Calculated properties

Q: What does r²SCAN+rVV10 give for Y6GeAs2Te3 in C2/m (remark: metallic, and in good metals electrons carry most of the heat)?
A: The bulk-to-shear modulus ratio is 1.54, the speed of sound (longitudinal) is 4.80 km s⁻¹, the transverse acoustic velocity is 2.83 km s⁻¹, the average elastic wave velocity vm is 3.14 km s⁻¹, the θ_Debye is 312 K and the theoretical minimum κL is 0.65 W/m·K.

Task: estimate the r2SCAN meta-GGA result for Sr3Ni6Sb4As2 in Immm.
Answer: 4d-projected local density of states at the Fermi level per eV per strontium atom 0.33, 3d-projected local density of states at the Fermi level per eV per nickel atom 0.66, 5s-projected local density of states at the Fermi level per eV per antimony atom 0.042, 5p-projected local density of states at the Fermi level per eV per antimony atom 0.34, 4s-projected local density of states at the Fermi level per eV per arsenic atom 0.028 and 4p-projected local density of states at the Fermi level per eV per arsenic atom 0.32

Q: What does r2SCAN meta-GGA give for CaZr(BO3)2 in R-3?
A: The electron effective mass m* is 2.20 m0.

Task: estimate the r2SCAN meta-GGA result for HfCuGe in I4/mmm.
Answer: theoretical band gap in the presence of spin-orbit coupling 0.00 eV

Task: estimate the r2SCAN meta-GGA result for Ra4Ni3CoS8 in Amm2.
Answer: density of states at the Fermi level 0.26 per eV per atom

Q: What does r²SCAN+rVV10 give for Ag2PuBr6 in P21/c?
A: The number of 4d electrons per silver atom in filled states is 9.9, the Ag 4d-band center vs. VBM (occupied states) is -2.67 eV, the number of 6d electrons per plutonium atom in filled states is 2.3, the number of 5f electrons per plutonium atom in filled states is 5.0, the Pu 5f-band center vs. VBM (occupied states) is -1.82 eV and the number of 4p electrons per bromine atom in filled states is 5.3.

Task: estimate the r2SCAN meta-GGA result for Ti2MnAl in P4/mmm.
Answer: number of 3d electrons per titanium atom in filled states 3.0, titanium 3d band centre (filled states only, Fermi level at zero) -2.00 eV, number of 3d electrons per manganese atom in filled states 6.0, manganese 3d band centre (filled states only, Fermi level at zero) -1.75 eV, number of 3p electrons per aluminum atom in filled states 2.6 and aluminum 3p band centre (filled states only, Fermi level at zero) -3.02 eV

Task: estimate the r2SCAN meta-GGA result for Y2HfCo in Pnma.
Answer: absorption cross section per particle volume (C_abs/V) for a small sphere immersed in water, 400 to 700 nm 15 μm²/μm³ and absorption cross section per particle volume (C_abs/V) for a small sphere immersed in water, 700 to 1350 nm 5.1 μm²/μm³

Task: estimate the r2SCAN meta-GGA result for Ag5SbSe4 in Cmc21.
Answer: electron effective mass for density of states calculations 0.16 m0, effective DOS Nc (T = 300 K) 1.6e+18 cm^-3, CB1–CB2 separation 0.40 eV, hole eff. mass 0.75 m0, hole DOS effective mass 0.75 m0 and effective density of states in the valence band at 300 K 1.6e+19 cm^-3

Task: estimate the r2SCAN meta-GGA result for RbSc3F10 in Pmma.
Answer: mean Rb Bader volume 26.4 Å3, mean Sc Bader volume 8.0 Å3 and mean F Bader volume 14.7 Å3

Q: What does r²SCAN+SOC give for AgGe2O2(AsO4) in C2/c?
A: The r2SCAN Eg w/ SOC is 2.63 eV.

Task: estimate the r²SCAN+rVV10 result for La6Sb2PSe3 in C2/m.
Answer: mean La Bader volume 23.7 Å3, mean Sb Bader volume 41.6 Å3, mean P Bader volume 33.9 Å3 and mean Se Bader volume 34.6 Å3